- SnInAu₁₄ (P4/mmm, no. 123): DFT (r2SCAN) unscreened free-electron (Drude) plasma energy 7.05 eV, minimum unscreened ħω_p over polarizations 6.75 eV, −ε1/ε2 at 633 nm 1.5, opaque-surface solar absorptance α_sol 22 %, daylight transmittance of a 10 nm film 40 %, width of the photon-energy range with hyperbolic dispersion 0.00 eV
- SnZr₅ (P6̄2m, no. 189): DFT (r2SCAN) ε1 at 633 nm -4.0, imaginary part of the dielectric constant at a wavelength of 633 nm 30
- FeCu₂OCl₂ (Cmc2₁, no. 36): DFT (r2SCAN) magnetic ordering temperature in the mean-field approximation 285 K, paramagnetic Curie–Weiss temperature -265 K
- CuCN₂ (Cmcm, no. 63): DFT (r2SCAN) 44 component of the elastic stiffness tensor in Voigt notation 4.0 GPa, 55 component of the elastic stiffness tensor in Voigt notation 33.8 GPa, 66 component of the elastic stiffness tensor in Voigt notation 17.0 GPa
- SnIrRhSc (I4̄m2, no. 119): DFT (r2SCAN) n(Sn 5s) per atom summed over filled states 1.3, occupied Sn 5s band centre relative to EF -8.82 eV, n(Sn 5p) per atom summed over filled states 2.8, occupied Sn 5p band centre relative to EF -4.31 eV
- Hf2BC (Cmcm): DFT (r2SCAN) ⟨q_Bader⟩(Hf) 1.79 e, ⟨q_Bader⟩(B) -1.38 e, ⟨q_Bader⟩(C) -2.20 e
- CeI₂O₆F₂ (Pna2₁, no. 33): r²SCAN shifted to the HSE06 gap refractive index at 589 nm for light polarized along a 2.09, index of refraction for b-polarized light (589 nm) 2.26, refractive index along the c axis at 589 nm 2.17
- RuNi₂MgC (P4/mmm, no. 123): DFT (r2SCAN) imaginary part of the interband dielectric function at 0.5 eV 78, imaginary part of the interband dielectric function at 0.75 eV 37, imaginary part of the interband dielectric function at 1 eV 25, imaginary part of the interband dielectric function at 1.25 eV 37, imaginary part of the interband dielectric function at 1.5 eV 36, imaginary part of the interband dielectric function at 2 eV 21